Calculated properties

Task: estimate the r2SCAN on HSE06 geometries result for the complex formed by Sn replacing Hf and C replacing O in monoclinic HfO2 in P21/c, No. 14 (charge +1, spin 1/2, on the O site with 3 Hf at a mean 2.08 Å, about C1 symmetry, nucleus: Hf with 7 O at 2.04 to 2.25 Å, 3.07 Å from the atom with the most spin) (remark: this charge is never the stable one; the isotropic part lacks core polarization).
Answer: A_iso(¹⁷⁷Hf) 20.3 MHz and ¹⁷⁷Hf anisotropic hyperfine parameter b (A∥ = a + 2b) 1.40 MHz

Q: What does LAK on r2SCAN geometries give for a Zn atom (bonded to 4 O; 2.10 Å from the defect) at an O vacancy (charge +2; the missing O was bonded to 2 In and 2 Zn; nearest metals Zn at 2.1 Å, In at 2.3 Å, In at 2.3 Å, Zn at 2.4 Å and Zn at 3.5 Å) in a-In–Ga–Zn–O with cation ratio In:Ga:Zn = 2:1:3 (remark: such values missed their lab check; a learned potential made the glass)?
A: The C_Q (e²qQ/h) of ⁶⁷Zn is 27.0 MHz.

Q: What does ωB97M-V without VV10//ωB97X-D3(BJ) give for gaseous La(NEtMe)2(OH) (name: bis(ethylmethylamido)(hydroxo)lanthanum) (remark: not checked against measurements)?
A: The isotropic static electronic polarizability is 22.1 Å^3.

Q: What does r2SCAN-D4/SMD//B3LYP-D4 give for Si–O bond cleavage in Si(OSiH3)2F-OSiH3 (a cluster model of SiO2) by aqueous NH2OH attacking through its O atom (3 further explicit waters, etchant at 1 mol/L, associative path) (remark: this method missed its lab check; the change with temperature is unreliable)?
A: The log10 of the per-bond transition state theory rate in s⁻¹ at 80 °C in 1 M etchant is 0.7.